Computed values

Q: What does r2SCAN+rVV10 with HSE06 band edges give for the V(Sn) defect in SnHgAg2S4 (No. 121) (remark: further charges may be stable)?
A: The (0/2+) defect level above the top of the valence band is 0.58 eV and the (0/2+) defect level below the bottom of the conduction band is 0.37 eV.

Task: estimate the r2SCAN+rVV10 with HSE06 band edges result for the Mg(Al) defect in Al2SrSe4 (No. 66).
Answer: (-/0) defect level above the top of the valence band 0.78 eV and (-/0) defect level below the bottom of the conduction band 3.32 eV

Q: What does HSE06 hybrid DFT give for the N(Te) defect in ScTbRb2Te4 (No. 10) (Wyckoff site 2m, x = 0.24, y = 0, z = 0.7) (remark: 4f levels left out)?
A: The (-/0) defect level above the top of the valence band is 0.04 eV and the (-/0) defect level below the bottom of the conduction band is 1.68 eV.

Task: estimate the HSE06 hybrid DFT result for the Pt(Zr) defect in zirconium oxide (No. 29).
Answer: (+/2+) defect level above the top of the valence band 0.26 eV, (+/2+) defect level below the bottom of the conduction band 5.24 eV, (0/+) defect level above the top of the valence band 1.07 eV, (0/+) defect level below the bottom of the conduction band 4.44 eV, (-/0) defect level above the top of the valence band 2.87 eV and (-/0) defect level below the bottom of the conduction band 2.64 eV